First-principles data

At the PBE0-D3(BJ)//ωB97X-D3(BJ) level, the gas-phase dissociative ionization e⁻ + ZrCl2(OMe)2 → ZrCl2(OMe)⁺ + OCH3 + 2 e⁻ (remark: not checked against measurements) shows a thermochemical threshold energy at 0 K of 11.86 eV.

At the r²SCAN level, cleavage through a sheet of interstitial H in the (0001) plane of SiC [P63mc] (4H polytype, 12.2 H per nm² or 1 per primitive cell of the plane, neutral cell, cut between atomic planes 1.89 Å apart, with Si outermost on one side and C on the other) (remark: not checked against measurements; may depend on the slab's thickness; the guests by themselves already part the crystal) shows a change in the relaxed work of separation per H atom (its segregation energy from the crystal to the new surface, negative if it embrittles) of -3.50 eV, a relative change in the relaxed work of separation (from the pure crystal's) of -98.0 % and a relaxed work of separation (both faces together) of 0.139 J/m².

According to ωB97M-V/SMD//B3LYP-D4, the Si(OSiH₃)₂F-OSiH₃ + OH⁻ + N(CH₃)₄⁺ reaction (aqueous, Si-O cleavage, SiO₂ cluster model) (3 further explicit waters, etchant at 1 mol/L, its parts already together, associative path) (remark: this method missed its lab check) has a Gibbs energy of the reactant complex relative to the separated reactants (25 °C) of 25.1 kJ/mol, a Gibbs energy of the first transition state relative to the separated reactants (Si-O forms, 25 °C) of 41.8 kJ/mol, a Gibbs energy of the intermediate relative to the separated reactants (adduct, 25 °C) of -34.0 kJ/mol, a Gibbs energy of the second transition state relative to the separated reactants (Si-O breaks, 25 °C) of 12.5 kJ/mol and a Gibbs energy of the product complex relative to the separated reactants (25 °C) of -23.1 kJ/mol.

According to r²SCAN, an excess Ru atom in non-crystalline Zn₂SiO₄ (charge +4, mean over cells' lowest sites) (remark: a learned potential made the glass) has a Bader charge of Ru of 1.92 e and a net spin moment of 2 μB.

At the r2SCAN+rVV10//rev-vdW-DF2 level, CHCHCHC* → CHCHC* + CH* on Ru(0001) precovered with 11.8 O atoms/nm² (1.02 nm² cell) (remark: not checked against measurements; the layer rearranges into a higher form than its reference, and a lower one may exist) shows a reaction energy (each species adsorbed separately) of 0.09 eV.

According to r2SCAN+rVV10, the reaction H* + H* → H2(g) (recombinative desorption) at the two atoms of one dimer (Si-H and Si-H) on otherwise clean Si0.25Ge0.75(001)-2×1, strained to the lattice of Si (−3.0%) (2.36 nm² cell) (remark: this method missed its lab check on barriers; one random arrangement of the alloy) has an activation barrier of 2.46 eV and a reverse barrier (from the adsorbed products) of 0.52 eV.

According to PBE0-D3(BJ)//ωB97X-D3(BJ), the gas-phase dissociative ionization e⁻ + MoH2F4 → MoH2F3⁺ (rearranged) + F + 2 e⁻ (remark: not checked against measurements) has a thermochemical threshold energy at 0 K of 12.31 eV.

At the B3LYP-D4/C-PCM with 12 explicit outer waters level, the aqueous species Ir(OH)₅(H₂O)⁻ (octahedral, doublet) shows a mean bond length from Ir to hydroxide of 2.002 Å, a mean bond length from Ir to water of 2.109 Å, a mean number of hydrogen bonds donated to the outer waters of 6.3 and a mean number of hydrogen bonds accepted from the outer waters of 8.3.

At the ωB97M-V/SMD//B3LYP-D4 level, the first transition state in the aqueous cleavage of the Ge-O bond of GeH2(SiH3)-OH (a cluster model of SiGe) by OH⁻ (3 further explicit waters, etchant at 1 mol/L, associative path; at this point: Ge-O forms and H transfer) shows a Ge-O Wiberg bond order (bond to the leaving group) of 0.58, an intrinsic atomic orbital charge on the central Ge of 0.63 e, an intrinsic atomic orbital charge on the leaving O of -0.91 e and a Ge-O Wiberg bond order (forming bond) of 0.21.

According to ωB97X-D3(BJ), the transition state of the gas-phase ligand exchange Ni(CH2CHCH2)Cp + Si2H6 → NiHCp + CH2CHCH2SiH2SiH3 (singlet path) has a magnitude of the imaginary frequency of 154 cm-1, a Ni-Si distance (additional bond between the two reactants) of 2.36 Å, a Ni-Si Mayer bond order (additional bond between the two reactants) of 0.41 and a total Hirshfeld charge on the first reactant's atoms of 0.06 e.

At the RPBE//rev-vdW-DF2 level, the reaction Ir(acac)3(g) + AlH3(N(CH3)3)(g) → IrAl(s) + 6 C2H4(g) + 3 HCHO(g) + HCN(g) + 2 CO(g) + H2O(g) (acac: acetylacetonate) (remark: this method missed its lab check, putting depositions too far uphill) shows an electronic reaction energy of 4.87 eV, a reaction free energy with each gas at 1 bar (200 °C) of -4.43 eV, a reaction free energy with each gas at 1 bar (300 °C) of -6.20 eV and a reaction free energy with each gas at 1 bar (400 °C) of -7.94 eV.

At the PBEsol ΔSCF on HSE06 geometries level, a Zn atom (bonded to 4 O at 1.88 to 2.17 Å; at the interface) in a stack of a-HfO₂ on a-InGaZnO₄ (remark: atoms' shifts narrowly missed their lab check; one small model of the interface) shows a core-level Zn 2p binding-energy shift (relative to the mean line inside the amorphous InGaZnO4) of -0.07 eV, an initial-state part of the Zn 2p shift (relative to the mean line inside the amorphous InGaZnO4) of 0.08 eV and a final-state (screening) part of the Zn 2p shift (relative to the mean line inside the amorphous InGaZnO4) of -0.15 eV.

According to PBEsol + Boltzmann transport with a constant relaxation time, CaPdSn [Pnma] (r2SCAN structure, axes b < a < c) (remark: the same calculation in r2SCAN missed its lab check on Hall coefficients for a constant mean free path) has an ordinary weak-field Hall coefficient at 295 K (negative if electron-like) (field along a) of 2.03 ×10⁻¹⁰ m³/C, an ordinary weak-field Hall coefficient at 295 K (negative if electron-like) (field along b) of -2.64 ×10⁻¹⁰ m³/C, an ordinary weak-field Hall coefficient at 295 K (negative if electron-like) (field along c) of -2.11 ×10⁻¹⁰ m³/C and an ordinary weak-field Hall coefficient at 295 K (negative if electron-like) (averaged over directions) of -0.908 ×10⁻¹⁰ m³/C.

According to r²SCAN, an In atom (bonded to 5 O; 2.97 Å from the defect) at interstitial H (charge +1; as a hydroxyl; nearest metals Zn at 2.5 Å, In at 2.7 Å, Zn at 2.7 Å, In at 2.8 Å and Zn at 2.8 Å) in amorphous mixed oxide of indium, gallium and zinc in the atomic proportions 3:1:1 (remark: such values missed their lab check, which had only other elements; a learned potential made the glass) has a quadrupole coupling C_Q of ¹¹⁵In of 251 MHz and a field-gradient asymmetry η of 0.26.

According to r²SCAN, titanium mononitride [No. 225] (in tension along [210], other stresses relaxed) (remark: past the first instability in r2SCAN) has a transverse strain (perpendicular to the load and to [001], at 12.5% tensile strain) of -2.7 %, a transverse strain (perpendicular to the load and to [001], at 15% tensile strain) of -3.2 %, a transverse strain (perpendicular to the load and to [001], at 17.5% tensile strain) of -3.6 % and a transverse strain (perpendicular to the load and to [001], at 20% tensile strain) of -3.9 %.

According to scalar-relativistic r2SCAN, the isolated neutral Nb–Cd diatomic system (lowest electronic state found, relative to the separate atoms) (remark: not checked against measurements) has an interaction energy (2.2 Å apart) of 1.319 eV, an interaction energy (2.4 Å apart) of 0.197 eV, an interaction energy (2.6 Å apart) of -0.282 eV and an interaction energy (2.8 Å apart) of -0.457 eV.

At the PBE0-D3(BJ)//ωB97X-D3(BJ) level, the gas-phase dissociation InH(NH2) → InH + NH2 (remark: not checked against measurements) shows a bond dissociation energy at 0 K of 1.64 eV.

At the r²SCAN level, o-ZrO₂ (Pca2₁, polar) (clamped to the polar phase's (001) plane at -2% biaxial strain, in its own lowest orientation) (remark: not checked against measurements) shows a shortest edge of the pseudocubic cell of 4.970 Å, a middle edge of the pseudocubic cell of 5.180 Å and a longest edge of the pseudocubic cell of 5.304 Å.

At the harmonic transition-state theory on r2SCAN+rVV10//rev-vdW-DF2 level, the surface reaction SiCl₃OCH(CH₂N(CH₃)₂)(CH₃)(ads) → SiCl₂OCH(CH₂N(CH₃)₂)(CH₃)(ads) + Cl(ads) on NiSi(111) (Ni/Si termination) (remark: the same calculation in rev-vdW-DF2 missed its lab check on barriers; it probably has a faster way to split) shows a log10 of the forward rate constant in s⁻¹ (200 °C) of 1.5, a log10 of the forward rate constant in s⁻¹ (300 °C) of 3.5, a log10 of the forward rate constant in s⁻¹ (400 °C) of 4.9, a log10 of the backward rate constant in s⁻¹ (300 °C, per site at unit coverages) of -7.6 and a log10 of the reaction probability per collision from the gas (300 °C) of -1.4.

At the DD-RSH-CAM level, Sn on Zn's site in zinc-blende ZnSe [F-43m] shows a highest stable charge of 2 e and a lowest stable charge of 0.00 e.

According to PW6B95-D3(BJ)//ωB97X-D3(BJ), the encounter complex in the gas-phase protolytic reaction of SiH₃N(CH₃)₂ with HCl yielding SiH₃Cl and HN(CH₃)₂ (singlet) (remark: not checked against measurements) has an enthalpy at 298 K relative to the separated reactants of -27.5 kJ/mol.

According to rev-vdW-DF2//r2SCAN+rVV10, the reaction MoO2(acac)2 → C10H13MoO6* + H* (by C-H scission; MoO2(acac)2 = bis(acetylacetonato)dioxomolybdenum) at a full inhibitor layer of acetic acid (bound by AcOH → C2H3O* + O* + ½ H2; 3.9 per nm²), less one molecule per cell, on bare Mo(110) (1.54 nm² cell) (remark: not checked against measurements; no path to this product was searched) has a reaction energy (from the separated reactants to the adsorbed products) of -2.64 eV.

At the r2SCAN-D4//ωB97X-D3(BJ) level, the gas-phase dissociative ionization e⁻ + SiMe(NMe2)2 → Si(NMe2)2 + CH3⁺ + 2 e⁻ (remark: not checked against measurements) shows a thermochemical threshold energy at 0 K of 11.95 eV.

According to ωB97M-V//ωB97X-D3(BJ), the gas-phase ion-pair formation e⁻ + GaCl3(py) → GaCl2(py)⁺ + Cl⁻ + e⁻ (py: pyridine) (remark: not checked against measurements) has a thermochemical threshold energy at 0 K of 6.94 eV.

At the PBEsol level, polar orthorhombic Hf₀.₅Zr₀.₅O₂ with Ge substituting for 6.25% of the cations ((111) film at -2% biaxial strain, one quasi-random Hf15Zr15Ge2O64 cell, uniform polarization reversal with the polar and spacer layers swapping roles) (remark: not checked against measurements) shows a switching barrier of 19.6 meV per formula unit, an energy of the reversed state relative to the start, with the dopants left in place of -0.4 meV per formula unit and a spontaneous polarization (half the charge switched along c) of 49.2 μC/cm².

According to ωB97M-V//PBE0-D3(BJ), the gas-phase reaction Sc(MeCp)3 → Sc(cyclo[C(CH2)CHCHCHCH])(MeCp) + cyclo[C(CH3)CHCH2CHCH] (remark: not checked against measurements) has a reaction enthalpy at 298 K of 201.3 kJ/mol.

According to r2SCAN molecular dynamics, one impact of a neutral 25 eV He atom on one-layer-thick 2D MoS₂ (incident along the normal, on a line that passes 1.44 Å from S at the top and 1.89 Å from S at the top, slab at 0 K, depths below the host's highest atom, negative above it) (remark: one trajectory, not a mean) has a gain in potential energy (at 0.4 fs) of 0.04 eV, a gain in potential energy (at 2.3 fs) of 0.27 eV, a gain in potential energy (at 4.1 fs) of 1.26 eV, a gain in potential energy (at 6.1 fs) of 3.48 eV, a gain in potential energy (at 7.3 fs) of 5.01 eV and a gain in potential energy (at 8.2 fs) of 5.84 eV.

According to PBEsol, strontium-doped ZrO₂ in the polar Pca2_1 phase, Sr on 6.25% of cation sites with compensating V_O on 3.12% of O sites (stress-free, one quasi-random Zr30Sr2O62 cell) (remark: not checked against measurements) has a Hill bulk modulus of 188 GPa and a Hill shear modulus of 88 GPa.

According to r2SCAN+rVV10, the reaction OH(surface) + 1/2 Cl2(g) → Cl(surface) + 1/2 O2(g) + 1/2 H2(g) on AlN(10-10), with one OH on each top Al and one H on each top N, after replacing 1.1 OH per nm² by Cl (0.93 nm² cell) (remark: not checked against measurements; the starting surface has a lower form) has a mean reaction energy (from zero up to this coverage) of 1.33 eV.

At the rev-vdW-DF2 level, the band of the antisymmetric Hf-Cl stretch of Cl bonded to Hf (one mode per cell) at the reacting site after the step N-H* + HfCl4 → N-HfCl3* + HCl on (101) facet of SiO₂ (α-cristobalite) terminated by NH₂ at an areal density of 4.9 nm⁻² (1.6 nm² cell) (remark: one of several forms of this termination; the product may have lower forms) shows a mean length of the stretching bonds of 2.420 Å.

At the r2SCAN+rVV10 level, HfO₂:Lu,Ta (3.12 and 3.12 cat%, respectively) in the monoclinic P21/c phase (stress-free, one quasi-random Hf30LuTaO64 cell) shows a mean Bader charge of Lu of 2.21 e, a mean Bader charge of Hf of 2.72 e, a mean Bader charge of Ta of 3.04 e and a mean Bader charge of O of -1.36 e.

At the ωB97M-V//ωB97X-D3(BJ) level, the gas-phase dissociation GeCl3(OtBu)⁻ → GeCl3⁻ + OtBu (remark: not checked against measurements) shows a dissociation energy at 0 K of 1.38 eV.